W2SeS3 (space group P-6m2); HSE06 hybrid DFT; high-frequency dielectric constant: 10.6; index of refraction (n): 3.25; birefringence Δn: 1.305; below-gap reflectance: 0.281; electronic contribution to the polarizability: 20.4 Å³ per formula unit
AlCsCl4 (space group Pnma), positive charge carriers (holes); HSE06 + spin-orbit coupling (remark: The holes are so heavy that they may hop rather than move in bands, which the calculation assumes); thermoelectric power at 300 K and a carrier density of 1e+18 cm⁻³: 711 μV K⁻¹; thermoelectric power at 300 K and a carrier density of 1e+19 cm⁻³: 512 μV K⁻¹; thermoelectric power at 300 K and a carrier density of 1e+20 cm⁻³: 314 μV K⁻¹; thermoelectric power at 300 K and a carrier density of 1e+21 cm⁻³: 118 μV K⁻¹
M-NbYO4, at a temperature of 300 K; r2SCAN meta-GGA; frequency at 50% cumulative lattice thermal conductivity: 82 1/cm; frequency at 90% cumulative lattice thermal conductivity: 294 1/cm
AgRb2Br3 (space group Pnma); r2SCAN+rVV10; cell volume per atom: 33.8 Å³ per atom